Computed values

| Formula | Space group | Case | Functional | Remark | Result |
|---|---|---|---|---|---|
| In6Al5GeP10Sb2 | No. 8 | closely spaced impurity pair | GFN1-xTB (tight binding) | doubtful: it includes the strain energy of another functional's geometry | defect–defect interaction energy (negative if attractive) 0.284 eV |
| Mn4CrO8 | C2/m | neutral Cr-on-Mn antisite (site 1 of 3), 26-atom cell | DFT (PBEsol) | not the ground state | density of electronic states g(E) within roughly 0.4 eV on either side of the Fermi level 0.436 states/eV per atom; near-EF spin polarization 10.39 %; net spin magnetisation per cell 32.42 μ_B; max. atomic spin moment ms 3.796 μ_B |